formula; symmetry; functional; computed band-gap energy [eV]
triclinic CaPbCu2SnTe4; P1, No. 1; HSE06 hybrid DFT; 0.42